First-principles data

adsorbate-free cubic-phase TaN(100) with structural distortion, surface Ta atom (bonded to 5 N, and to 2 C of the adsorbate; 0.6 Å below the adsorbate-free surface's top heavy atom; one of 2 alike) beside intact adsorbed pyridine, adsorbed at an areal density of 0.65/nm² / r²SCAN ΔSCF on r²SCAN+rVV10 geometries (remark: its lab check passed, but had no case like this; the thin slab distorts; the surface is metastable, as it has a lower form; the slab is probably too thin, so it may be 0.4 eV off; its calibration, in a metal, may not carry over) / Ta 4f7/2 core-level binding energy relative to E<sub>F</sub> (calibrated against one experimental peak): 23.91 eV
H-Si(100) surface (2×1, 1 H on each dimer atom), etch step (*Si)2(*SiH)SiF + HF(g) → (*Si)2SiF2 + *SiH2 (HF breaking the Si-Si dimer bond; biaxially strained by +2%), supercell cross-section 1.23 nm² / r²SCAN+rVV10 / zero-point energy correction to the barrier relative to the adsorbed reactant: -0.10 eV / zero-point vibrational energy (ZPVE) contribution to the transition state energy relative to isolated reactants: -0.03 eV / ΔZPE for reactant adsorption: 0.07 eV / ZPE correction to ΔE<sub>rxn</sub> (product relative to separated reactants): 0.03 eV
dissociation of gaseous IrBr(CO)⁺ into Ir(CO) and Br⁺ / ωB97M-V//ωB97X-D3(BJ) (remark: not checked against measurements) / ΔE<sub>diss</sub>(0 K): 5.56 eV
wz-AlN, (0001) film strained biaxially by +1%, no domain walls / r²SCAN+rVV10 / clamped-ion piezoelectric coefficient e33: -0.38 C/m2 / piezoelectric tensor component e33, internal-displacement contribution: 2.07 C/m2 / clamped-ion elastic constant C33: 453 GPa
CCCHCHCHCHCHO* + O* → CCCHCHCHCHCO* + OH* step on the (111) surface of Cu / harmonic transition-state theory on optB88-vdW//rev-vdW-DF2 (remark: the same calculation in rev-vdW-DF2 missed its lab check on barriers) / common logarithm of the rate constant of the forward reaction in s⁻¹ per site, at 200 °C and unit coverages: 1.6 / common logarithm of the rate constant of the forward reaction in s⁻¹ per site, at 300 °C and unit coverages: 3.7 / common logarithm of the rate constant of the forward reaction in s⁻¹ per site, at 400 °C and unit coverages: 5.2 / common logarithm of the rate constant of the back reaction in s⁻¹ per site, at 300 °C and unit coverages: 1.7
gas-phase dissociation HfCp2(OMe)2 → HfCp(OMe)2 + Cp / B2GP-PLYP-D3(BJ)//ωB97X-D3(BJ) (remark: not checked against measurements) / BDE(0 K): 3.81 eV
interstitial B at the (101) twin boundary in C54 TiSi<sub>2</sub>, most stable site, one solute atom per 0.80 nm², with a the shortest axis and c the longest / DFT-r2SCAN / smallest B-Si spacing around the B solute: 2.00 Å / smallest B-Ti spacing around the B solute: 2.49 Å / net atomic charge of the B solute (Bader): -2.38 e / volume of the Voronoi polyhedron around the B solute: 9.3 Å3
amorphous In-Ga oxide (In:Ga = 1:5), O atom (bonded to 3 Ga; 2.91 Å from the defect) at an O vacancy (charge +2; the missing O was bonded to 1 In and 2 Ga; nearest metals Ga at 2.0 Å, In at 2.4 Å, Ga at 2.5 Å, Ga at 3.4 Å and Ga at 3.7 Å) / LAK on r²SCAN geometries (remark: such values missed their lab check; a learned potential made the glass; the structure isn't a minimum in HSE06; includes a lasting rearrangement of the glass) / ¹⁷O QCC (C_Q): 5.66 MHz
gas-phase reaction ZnCl(O2CH) → ZnHCl + CO2 / transition-state theory on CCSD(T)//PBE0-D3(BJ) (remark: not checked against measurements) / log10 of the high-pressure-limit rate constant in s⁻¹ at 200 °C: -4.0 / log10 of the high-pressure-limit rate constant in s⁻¹ at 300 °C: -0.9 / log10 of the high-pressure-limit rate constant in s⁻¹ at 400 °C: 1.3
amorphous InGaZnO<sub>4</sub> cooled from the melt at 270 K/ps, Ga atom (bonded to 4 O; 3.40 Å from the defect) at an O vacancy holding one H (charge +1; as H on metal; the missing O was bonded to 1 In and 3 Zn; nearest metals Zn at 1.9 Å, Zn at 2.3 Å, In at 2.6 Å, Zn at 2.9 Å and Ga at 3.2 Å) / DFT-r2SCAN (remark: such values missed their lab check; a learned potential made the glass; includes a lasting rearrangement of the glass) / C_Q(⁷¹Ga): 32.1 MHz / quadrupolar asymmetry parameter η<sub>Q</sub>: 0.26
ZB gallium arsenide, Cu<sub>Ga</sub>, lowest formation energy configuration for each q / DD-r²SCAN / lowest diagonal component of the elastic dipole tensor in its principal axes, for charge state -1 and a Fermi level at the valence band edge (positive if it swells the crystal): -5.5 eV / middle eigenvalue of the elastic dipole tensor, charge state -1, E<sub>F</sub> at the valence band maximum (positive for lattice expansion): -0.7 eV / highest principal component of the elastic dipole tensor, P<sub>max</sub> (charge state -1, Fermi level at the valence band maximum, positive for expansion of the host): -0.7 eV
HCOOH on the bare RuAl(110) surface, undissociated, 1.00 molecules/nm² / r²SCAN+rVV10 (remark: at best metastable, as a reacted form is lower in r2SCAN+rVV10) / shortest bond from adsorbate O to surface Ru: 2.23 Å / shortest bond from adsorbate C to surface Ru: 2.05 Å / shortest bond from adsorbate O to surface Al: 1.93 Å / maximum adsorption-induced C–O bond length change: 0.157 Å / maximum adsorption-induced C–H bond length change: -0.007 Å / maximum adsorption-induced O–H bond length change: -0.001 Å